{"formula": "CaRhSi3", "sg": "I4mm", "xc": "PBEsol", "lowest q = 0 optical phonon frequency ν_opt (minus sign if imaginary) [cm⁻¹]": 148.5, "e-ph resistivity at room temperature (I ∥ ab) [μΩ·cm]": 32.26, "phonon-limited electrical resistivity ρc at room temperature [μΩ·cm]": 26.23, "electron-phonon coupling parameter": 0.549, "electronic MFP λe (T = 300 K) [nm]": 5.620}
{"formula": "Ti₆GaO", "sg": "No. 148", "xc": "r²SCAN", "intrinsic resistivity at 300 K [μΩ·cm]": 93.5}
{"formula": "AuAl", "sg": "No. 62", "xc": "LDA", "remark": "doubtful: it includes the strain energy of another functional's geometry", "ΔEf [eV atom⁻¹]": -0.45, "observed": "AuAl (phase not stated): formation enthalpy -18.5 kcal/mol (298 K)"}
{"formula": "Sr3BeN2O", "sg": "P4/mmm", "xc": "TPSS", "average electron effective mass [m₀]": 0.29}
{"formula": "Zn2InN", "sg": "R-3m", "xc": "PBEsol", "remark": "doubtful", "c-axis Drude plasma frequency [eV]": 4.141, "product of resistivity and electron mean free path along the c direction [10⁻¹⁶ Ω m²]": 15.56}
{"formula": "Mg₄STe₃", "sg": "No. 38", "xc": "PET-OMat-S (machine-learned potential)", "volume [Å^3/atom]": 31.3}
{"formula": "RuAuZn2", "sg": "P4/mmm", "xc": "LDA", "theoretical bandgap [eV]": 0.00}
{"formula": "sphalerite-type CdTe", "case": "at 3 GPa", "xc": "HSE06", "theoretical minimum direct band gap [eV]": 1.751, "observed": "CdTe (F-43m) at ambient pressure: band gap 1.5 eV (bulk)"}
{"formula": "Hg₂AlBiO₆", "sg": "No. 146", "case": "on the lattice of Cd2AlBiO6", "xc": "PBEsol", "remark": "without LO-TO splitting", "top zone-centre optical mode [cm⁻¹]": 600}
{"formula": "LiBaAlSb2", "sg": "I-4m2", "xc": "ωB97X", "theoretical bandgap [eV]": 4.56}
{"formula": "TaTiGe₂", "sg": "No. 10", "xc": "r²SCAN", "ρ_calc [g/cm3]": 9.523, "average nearest-neighbor distance [angstrom]": 2.611, "unit-cell parameter a [angstrom]": 2.994, "b lattice parameter [angstrom]": 3.771, "c-axis lattice parameter [angstrom]": 5.959, "conventional-cell β [degrees]": 104.2}
{"formula": "Mg₅STe₄", "sg": "No. 44", "xc": "revPBE0", "theoretical bandgap [eV]": 3.58}